Calculated properties

| crystal | case | method | remark | segregation energy from substitutional solution in bulk molybdenum (negative when the solute is bound) [eV] |
|---|---|---|---|---|
| Si solute at the Σ11 (113)/[1-10] symmetrical tilt grain boundary of bcc Mo | solute swapped for a Mo atom 1.1 Å from the plane of the boundary, one per 0.99 nm² of boundary area | r2SCAN meta-GGA | this method missed its lab check | -0.57 |